Computed values

| Compound | Space group | System | Theory | Remark | Result |
|---|---|---|---|---|---|
| gas-phase DEA reaction MoSCl + e⁻ → MoS⁻ + Cl | - | - | B2GP-PLYP-D3(BJ)//ωB97X-D3(BJ) | not checked against measurements | thermodynamic threshold (T = 0 K) 3.04 eV |
| one NH3 molecule on free-standing graphene with a six-atom hole (one ring) | - | - | rev-vdW-DF2 on r²SCAN+rVV10 geometries | r2SCAN+rVV10 missed its lab check on the few such cases measured; the molecule can also react with the sheet | energy of the physisorbed state relative to the separated adsorbate and surface -0.193 eV |
| the product complex of the gas-phase ligand exchange AlH(CH3)2 + Al(C2H5)3 → AlH(C2H5)(CH3) + Al(C2H5)2(CH3) | - | singlet | ωB97X-D3(BJ) | - | aluminum–carbon distance of the longer bond formed during the reaction 2.13 Å; Al–C bond order (Mayer) for the longer of the bonds formed in the reaction 0.62 |
| wurtzite GaN doped with 16.7% La on the cation sites | - | (0001) film at +2% biaxial strain, one quasi-random Ga40La8N48 cell, uniform polarization reversal through the layered hexagonal structure | GGA-PBEsol | the same calculation in r2SCAN+rVV10 missed its lab check; real films switch at far lower fields | forward-switching intrinsic Ec, from the steepest gradient of the energy–polarization path 31.9 MV/cm; intrinsic coercive field from max. dE/dP along the path, backward switching 32.3 MV/cm |
| molybdenum (Mo) | #229 | Zn_Mo at the (112) CTB | r²SCAN | - | Q_Bader(Zn), site nearest the fault plane -0.17 e; nearest-neighbor distance of Zn on the site nearest the fault plane 2.747 Å; Bader charge of Zn far from the fault -0.14 e; shortest interatomic distance to Zn at a site far from the fault 2.753 Å; relaxation volume far from the fault -1.6 Å³ |
| hydrogen interstitial defect in a-In-Zn-O, In/Zn = 1/3 | - | charge -1, with H bonded to Zn at 1.56 Å, and 2.61 Å from the nearest O | r²SCAN | a learned potential made the glass; this method's wavenumbers just missed their lab check | maximum harmonic vibrational wavenumber of H 1749 cm⁻¹; net charge on H by Bader partitioning -0.39 e |
| HfO2:Sn (3.12 cat%) in the monoclinic P21/c phase | - | stress-free, one quasi-random Hf31SnO64 cell | r²SCAN+rVV10 | - | volumetric mass density 10.111 g/cc; effective polar phonon frequency ω_eff 346 cm⁻¹ |
| AlOs | #221 | bound B–vacancy pair, with the vacancy on the Al site,, B next to 8 Os and 6 Al, including the vacancy's formation, B taken from α-rhombohedral B, removed Al referred to the pure element | r²SCAN | not checked against measurements | E_sol (no ZPE) 2.20 eV |
| pair of neutral Zr and Ag atoms in vacuum | - | lowest electronic state found, positive if the Ag end is positive | scalar-relativistic r²SCAN | - | permanent dipole moment (PDM) at R = 0.7 Å -4.92 D; permanent dipole moment (PDM) at R = 0.8 Å -4.48 D; permanent dipole moment (PDM) at R = 0.9 Å -4.76 D; permanent dipole moment (PDM) at R = 1 Å -5.23 D; permanent dipole moment (PDM) at R = 1.1 Å -5.59 D; permanent dipole moment (PDM) at R = 1.2 Å -5.76 D |
| NH2/NH-terminated amorphous Si3N4 (4.3 NH2/nm², 4.3 NH/nm²) | - | reaction N-H* + Ru(acac)3 → N-Ru(acac)2* + Hacac (Ru(acac)3 = tris(acetylacetonato)ruthenium), 2.33 nm² cell | rev-vdW-DF2//r²SCAN+rVV10 | r2SCAN+rVV10 missed its lab check on barriers; its edge-sharing tetrahedra may be unusually reactive; one patch of a glass that a learned potential made; the slab has a lower form | activation barrier relative to the adsorbed state 1.60 eV; TS energy relative to separated reactants 0.61 eV |
| AsCl2 + Br⁺ + 2e⁻ channel in the electron ionization of gas-phase AsCl2Br | - | - | PBE0-D3(BJ)//ωB97X-D3(BJ) | not checked against measurements | thermodynamic threshold (T = 0 K) 14.36 eV |
| clean Si(001)-2×1, with its top layer of Ge | - | reaction Ge2H6(g) → GeH3* + GeH3* (dissociative adsorption; the two halves go to facing atoms of two dimer rows) at whichever two nearby dimer atoms give the lowest path (bare Ge and bare Ge), 2.36 nm² cell | transition-state theory on r²SCAN+rVV10 | this method missed its lab check on barriers | base-10 logarithm of the per-site rate (s⁻¹, per free site) of barrier crossing from the gas at 1 Torr and 400 °C 0.9; base-10 logarithm of the per-site rate (s⁻¹, per free site) of barrier crossing from the gas at 1 Torr and 600 °C 1.1; base-10 logarithm of the per-site rate (s⁻¹, per free site) of barrier crossing from the gas at 1 Torr and 800 °C 1.3; base-10 logarithm of the per-site rate (s⁻¹, per free site) of barrier crossing from the gas at 1 Torr and 1000 °C 1.4; log10 of the rate constant in s⁻¹ from the adsorbed state at 400 °C 7.5; log10 of the rate constant in s⁻¹ from the adsorbed state at 600 °C 8.6 |